Computed values

We ran HSE06 on r2SCAN geometries on a Ga atom (with a share of the trapped electrons; neighbours O at 1.90, 1.94 and 1.99 Å; nearest metal Zn at 2.47 Å; 1.79 Å from the defect) at an O vacancy holding one H (charge -1; as H on metal; the missing O was bonded to 1 Ga and 3 Zn; nearest metals Zn at 1.7 Å, Ga at 1.8 Å, Zn at 2.1 Å, Zn at 2.1 Å and Ga at 3.4 Å) in a-InGaZnO (In:Ga:Zn = 1:3:6) (remark: such values missed their lab check; a learned potential made the glass; it may ionize in a larger cell; metals trap two of the electrons, and in HSE06 such forms are almost never as stable as charge +1) and found that its C_Q(⁷¹Ga) is -24.6 MHz and its electric-field-gradient (EFG) asymmetry η is 0.54.
When the etch step ClF3(g) → Cl (on 2 O) + 3 F (each on 1 Ti) (ClF3 breaking its Cl-F bond) on bare tetragonal SrTiO3(001), TiO2-ended (1.21 nm² cell) is calculated with r2SCAN+rVV10, the Bader charge on the reacting Ti atom in the transition state is 2.34 e, the Bader charge on the reacting O atom in the transition state is -0.97 e, the Bader charge on the reacting Cl atom in the transition state is 1.10 e and the Bader charge on the reacting F atom in the transition state is -0.65 e.
When the point defect Mo_In in indium(III) phosphide (net spin 2 μB at charge +1 and 1 μB at charge 0) is calculated with DD-r2SCAN (remark: such values missed their lab check), the reorganization energy in charge state +1, from the optimized geometry of charge state 0 is 0.09 eV, the dimensionless Huang–Rhys coupling constant S for the defect relaxing in charge state +1 from its charge 0 geometry is 4.5, the ħω_eff, charge state q = +1, along the +1/0 configuration coordinate is 17 meV, the reorganization energy in charge state 0, from the optimized geometry of charge state +1 is 0.09 eV, the dimensionless Huang–Rhys coupling constant S for the defect relaxing in charge state 0 from its charge +1 geometry is 4.5 and the ħω_eff, charge state q = 0, along the +1/0 configuration coordinate is 17 meV.
When the gas-phase dissociative electron attachment e⁻ + TaCl4(hfac) → TaCl3(hfac) + Cl⁻ (hfac: hexafluoroacetylacetonato) is calculated with r2SCAN-D4//ωB97X-D3(BJ) (remark: not checked against measurements), the thermochemical threshold at 0 K is -0.35 eV.
When N(CH3)2 adsorbed on the Si-terminated NbSi2(10-12) surface pre-covered by 5.9 N nm⁻² (1.53 nm² cell) is calculated with optB88-vdW//rev-vdW-DF2 (remark: the same calculation in rev-vdW-DF2 missed its lab check on clean surfaces; the surface itself rearranges; the layer has a lower arrangement that the search missed), the ΔE_f (vs. CH4(g), NH3(g), H2(g)) is 0.47 eV and the shift in adsorption energy vs. the clean surface (positive if weaker) is -0.03 eV.
When interstitial C near the interface of SiO2 on 4H-SiC(1-100) (1.0 Å into the amorphous SiO2 from interface 1, bonded to 1 C + 1 O at charge +2, bonded to 1 O at charge -2, Fermi level at the VBM of 4H-SiC, against graphite) is calculated with HSE06 (remark: one site in one model; includes a wider rearrangement of the stack; not checked against measurements), the ΔE_f, charge state +2 is -0.08 eV.
When the point defect Ag_Ta in ferroelectric lithium tantalate is calculated with r2SCAN with HSE06 band edges (remark: less sure for a partly filled d or f shell; a charge may not be stable; the host's gap is unsure), the acceptor level (0/−1) above E_v is 1.88 eV, the acceptor level (0/−1) below E_c is 3.56 eV, the double acceptor level (−1/−2) above E_v is 2.08 eV and the double acceptor level (−1/−2) below E_c is 3.36 eV.
We ran r2SCAN-D4/SMD//B3LYP-D4 on the aqueous cleavage of the Si-O bond of Si(OH)3-OAl(OH)3⁻ (a cluster model of a silicate of Al) by water (helped by H3PO4) (3 further explicit waters, etchant at 1 mol/L, an alternative to the lowest path found, associative path) (remark: this method missed its lab check; the metal has fewer neighbors than in many solids, so may react far more easily than its film; the metal may hold too few waters; forms with a further bridge, which can be much lower, were left out) and found that its Δ‡G at 25 °C (greatest increase from the reactants or any preceding local minimum) is 70.8 kJ mol⁻¹.
We ran PBEsol on HSE06 geometries on the point defect Ta_Al in aluminum nitride (charge -1, spin 3/2, about Cs symmetry, nucleus: Al with 4 N at 1.85 to 1.92 Å, 2.93 Å from the atom with the most spin, mean of 2 alike) (remark: sensitive to the k-mesh; the sign means little, as η is near 1) and found that its ²⁷Al quadrupolar coupling constant is 1.81 MHz.
When the gas-phase ion-pair formation e⁻ + HfI(NMe2)2 → HfI(NMe2)⁻ + NMe2⁺ (rearranged) + e⁻ is calculated with r2SCAN-D4//ωB97X-D3(BJ) (remark: not checked against measurements), the thermochemical threshold at 0 K is 9.25 eV.
We ran rev-vdW-DF2//r2SCAN+rVV10 on a neutral Bi atom on Si's site in clean Si(001)-2×1, strained by −3.0% in its plane (2.22 nm² cell) (remark: r2SCAN+rVV10 missed its lab check; may include the trapping of the dopant's carrier) and found that its energy of the atom in the outermost layer relative to the ninth layer is -2.33 eV, its segregation energy to the 2nd atomic layer from the 9th (negative = energetically favored) is -0.73 eV, its E(layer 3, between dimer rows) − E(layer 9) is -0.38 eV, its E_seg(9→3), site below a dimer row, negative = favourable is -0.29 eV, its layer-9-to-layer-4 segregation energy, inter-row position, negative values favour segregation is -0.32 eV and its ΔE_seg (L9 → L4, sub-dimer-row site), <0 favourable is -0.14 eV.
When the reaction MoCp2Cl2(g) + 5/3 O2(g) → Mo(s) + 4/3 CpH(g) + 10/3 CO(g) + 2 HCl(g) is calculated with rev-vdW-DF2 (remark: this method missed its lab check, putting depositions too far uphill), the reaction energy (electronic) is -1.71 eV, the reaction free energy ΔG(T = 200 °C, p_i = 1 bar for each gas) is -5.22 eV, the reaction free energy ΔG(T = 300 °C, p_i = 1 bar for each gas) is -5.86 eV and the reaction free energy ΔG(T = 400 °C, p_i = 1 bar for each gas) is -6.50 eV.